orthorhombic Pt₂GeSi (space group Pmma, no. 51) (biaxial ε∥ = -1%, (001) plane) was studied in DFT (PBEsol) (remark: doubtful), where its mean density of states in a window of roughly ±0.2 eV centred on EF equals 0.162 states/eV per atom and its strain energy Es equals 2.642 meV atom⁻¹.
Within DFT (PBEsol), monoclinic CoNi₂Cu (space group P2/m, no. 10) (biaxial ε∥ = -3.6%, (010) plane) is found to have a mean density of states in a window of roughly ±0.2 eV centred on EF of 1.287 states/eV per atom, a mean Fermi velocity ⟨vF⟩ of 2.359 10⁵ m/s, a spin polarization near the Fermi level of -72.70 %, a highest spin magnetic moment among all atomic sites of 1.661 μ_B and a strain energy Es of 40.48 meV atom⁻¹.
Within revPBE+U, rhombohedral CuGaO₂ (copper(I) gallium oxide) (space group R3m, no. 160) is found to have a mean density of states in a window of roughly ±0.2 eV centred on EF of 0.239 states/eV per atom and a mean Fermi velocity ⟨vF⟩ of 1.485 10⁵ m/s.
AgCuPdSn (space group Pm) (-2.4% biaxial strain in the (100) plane) was studied in DFT (PBEsol), where its mean density of states in a window of roughly ±0.2 eV centred on EF equals 0.340 states/eV per atom, its strain energy Es equals 10.08 meV atom⁻¹ and its mean in-plane stress σ∥ (positive = tensile) equals -4.149 GPa.